| Compound | Space group | Method | Remark | Electron band mass [m_0] |
|---|---|---|---|---|
| Zn2ZrF8 | C2/m | WC | - | 0.69 |
| GaAlS2Se | Cmc21 | HSE06+D3 | - | 0.32 |
| Ba2Sr2N2FBr | P2/m | DFT-PBEsol | doubtful | 0.60 |
| SrTaNO2 | I4cm | DFT-r2SCAN | - | 0.56 |